* Ba2MgS2BrCl (I4mm): WC (remark: doubtful: it includes the strain energy of another functional's geometry) energy of mixing ΔE_mix (reference states: Ba2MgS2Br2 and Ba2MgS2Cl2, both in space group I4/mmm) 1.620 meV per atom